Computed values

HSE06 run on Ca3MgTe4(010) (Cmmm), top layer Ca2Te2, then CaMgTe2, from the bulk band edges finished: ionization potential = 4.62 eV
HSE06 run on VO(S2O7)(SO4) (P-1), (010) surface plane, top layer O, then O and O, from the bulk band edges finished: ionization potential = 9.07 eV
r²SCAN run on Re3S4Br(001) (P2_1/c), top layer Br, then S, ReS2 and 2 Re, from the bulk band edges finished: ionization potential = 6.82 eV
HSE06 run on MgHf2O5(100) (Cmcm), top layer MgHf2O5, then MgHf2O5, from the bulk band edges finished: ionization potential = 7.23 eV
r²SCAN run on Ag3SiF7 (Cm), (010) surface, ending in Ag over 2 F, from the bulk band edges finished: ionization potential = 7.58 eV
r²SCAN run on Ba2ReO5(101) (Pnma), top layer 2 O, then Ba, from the bulk band edges finished: ionization potential = 2.28 eV
r2SCAN+rVV10 run on Rb2HgSnTe4(110) (I-42m), top layer half a layer of Rb, then Te, from the bulk band edges finished: ionization potential = 3.42 eV
HSE06 run on BaMg2Bi2(103) (I4/mmm), top layer Mg, then Bi, from the bulk band edges finished: ionization potential = 3.58 eV
r2SCAN+rVV10 run on vacancy-ordered double perovskite cesium hexachlorotellurate(110) (Fm-3m), top layer half a layer of Cl, then Cs2TeCl2, from the bulk band edges finished: ionization potential = 6.65 eV
r2SCAN+rVV10 run on AgNbO(SeO3)2 (Cmcm), (100) surface, ending in Se over O, from the bulk band edges finished: ionization potential = 5.05 eV
r2SCAN+rVV10 run on PbS (lead(II) sulfide) (Cmcm), (010) surface plane, top layer Pb, then S, from the bulk band edges finished: ionization potential = 4.52 eV [experimental value: PbS (Fm-3m): ionisation energy 5 eV (photoemission threshold)]
HSE06 run on Ba3BiRuIrO9(110) (Cc), top layer BaBi0.5 (out of Ba2Bi2), then O and 2 O, from the bulk band edges finished: ionization potential = 3.80 eV
r²SCAN run on SrSeO3 (strontium selenite) (P2_1/m), (010) surface plane, top layer O, then SrSeO, from the bulk band edges finished: ionization potential = 6.69 eV
r²SCAN run on RbEr2Cu3S5 (Cmcm), (001) surface, ending in half a plane of RbCuS over S, from the bulk band edges (remark: 4f levels left out) finished: ionization potential = 3.90 eV
HSE06 run on BaCu3O4(001) (Cmmm), top layer half a layer of Ba, then Cu3O4, from the bulk band edges finished: ionization potential = 2.79 eV
HSE06 run on AgCuAl2Te4 (I-4), (110) surface, ending in AgAlTe2 over CuAlTe, from the bulk band edges finished: ionization potential = 5.55 eV
HSE06 run on orthorhombic beryllium silicon nitride(100), top layer BeSiN2, then BeSiN2, from the bulk band edges finished: ionization potential = 7.37 eV
HSE06 run on forsterite (magnesium orthosilicate), (110) surface plane, top layer 2 O, then SiO, from the bulk band edges finished: ionization potential = 9.17 eV
r²SCAN run on Ba4SrSn5O15 (P4/mmm), (100) surface, ending in Ba4SrO5 over Sn5O10, from the bulk band edges finished: ionization potential = 4.10 eV
r²SCAN run on Rb8ZrMo6O24(010) (C2/m), top layer 2 O, then Rb2O2, from the bulk band edges finished: ionization potential = 7.22 eV
HSE06 run on Rb4CaBr6(10-11) (R-3c), top layer Br, then half a layer of Rb and Rb, from the bulk band edges finished: ionization potential = 6.55 eV
r²SCAN run on ordered GaAs0.25P0.75(110) (P-43m), top layer Ga2P2, then Ga2AsP, from the bulk band edges finished: ionization potential = 5.39 eV
r²SCAN run on BiRuSbO6(0001) (P-31c), top layer half a layer of Bi, then 3 O, from the bulk band edges finished: ionization potential = 4.00 eV
HSE06 run on AlTiV2O6 (R3), (10-14) surface, ending in O over 2 O, from the bulk band edges finished: ionization potential = 5.10 eV
HSE06 run on C10H8CdClN3O2(100) (P-1), top layer half a layer of H, then H, from the bulk band edges finished: ionization potential = 5.97 eV
HSE06 run on GaVO4 (gallium vanadate) (C2/m), (20-1) surface plane, top layer O, then V and O, from the bulk band edges finished: ionization potential = 7.55 eV
r2SCAN+rVV10 run on BiAsS3(100) (Pnma), top layer S, then As (out of AsS), S, S (out of AsS) and 2 Bi, from the bulk band edges finished: ionization potential = 6.04 eV
HSE06 run on AgPdGaO4 (Imma), (110) surface, ending in half a plane of Ag over 2 O, from the bulk band edges finished: ionization potential = 6.17 eV
HSE06 run on LiCaSb (Pnma), (210) surface, ending in Sb over Ca, from the bulk band edges finished: ionization potential = 4.11 eV
r²SCAN run on delafossite AgInO2 (R-3m), (11-20) surface, ending in AgInO2 over AgInO2, from the bulk band edges finished: ionization potential = 5.14 eV
r2SCAN+U run on SnVO(PO4) (P-1), (001) surface plane, top layer SnO, then O, from the bulk band edges finished: ionization potential = 4.86 eV
r2SCAN+rVV10 run on ordered Ba0.5Sr0.5Te0.5Se0.5(10-14) (R3m), top layer BaSe, then SrTe, from the bulk band edges finished: ionization potential = 4.50 eV